1. In-Ga-O in the amorphous phase (In:Ga at. ratio 3:1), O atom (bonded to 4 In; 2.76 Å from the defect) (the higher in coupling of 2 such) at an O vacancy holding one H (charge +1; as H on metal; the missing O was bonded to 4 In; nearest metals In at 2.0 Å, In at 2.2 Å, In at 2.4 Å, In at 2.6 Å and In at 3.3 Å): LAK on r2SCAN geometries (remark: such values missed their lab check; a learned potential made the glass) nuclear quadrupole coupling constant C_Q of ¹⁷O 3.44 MHz
2. amorphous In-Ga-Zn-O (In:Ga:Zn = 1:1:4), O atom (bonded to 1 In and 2 Zn; to 1 In and 3 Zn without the defect; 1.87 Å from the defect) at an O vacancy (charge +2; the missing O was bonded to 1 In and 3 Zn; nearest metals Zn at 1.8 Å, Zn at 2.0 Å, Zn at 2.2 Å, In at 2.4 Å and Ga at 3.5 Å): r²SCAN (remark: not checked against measurements; a learned potential made the glass; without the cell's charged background, about 0.2 eV higher per unit of positive charge; with the core hole its sign may differ) O 1s binding energy shift in the initial-state approximation, relative to the O mean in the pristine film 0.60 eV, initial-state O 1s core-level binding energy shift relative to the same atom in the defect-free structure 0.40 eV
3. trigonal Pt₂Al₃ (space group No. 164), isolated [101̄0] nanowire with a diameter of 0.75 nm, made, 20-atom Al₁₂Pt₈ repeat unit, axial transport at 300 K: r²SCAN (remark: not checked against measurements; partly reconstructed from the ideal cut; a lower structure may have been missed; gapped, so only thermal carriers conduct and the value is very unsure) ballistic Landauer conductance 0.255 G₀, ballistic electrical conductance divided by cross-section area 0.0453 ×10¹⁵ S/m², bulk-normalized ballistic conductance per area 0.0939, conductivity ratio σ/σ_bulk assuming equal, constant relaxation times 0.0156
4. clean α-Al₂O₃(0001) surface, ordered monolayer of the thiol C12H23F3S (R-SH → RS* + H*, R = 12,12,12-trifluorododecyl, H* on a surface anion): BEEF-vdW on rev-vdW-DF2 geometries (remark: not checked against measurements; a small difference, which magnifies errors; at one density or more, protons moved, so the layer isn't quite the equation's product; at one density or more, includes a rearrangement of the surface; at one density or more, a surface atom has sunk, which raises the work function, and another form may be as low) reaction energy per additional molecule as coverage goes from 3.41 to 3.83 nm⁻² (negative if favourable) -2.4 eV